Cl_O defect in amorphous InGaZnO$_{4}$ with a low mass density of 5.53 g cm⁻³, threefold O site in the pristine host, with Ga at 1.86 Å, Zn at 1.96 Å and In at 2.11 Å | DD-PBE0 (remark: a learned potential made the glass; not checked against measurements; one site in one model) | O vacancy filling energy relative to ½Cl$_{2}$ (q = 0 empty, q = +1 filled, E$_{F}$ at the CBM, negative if exothermic): -2.06 eV | O vacancy filling energy relative to ½Cl$_{2}$ (q = +2 empty, q = +1 filled, E$_{F}$ at the CBM, negative if exothermic): -3.05 eV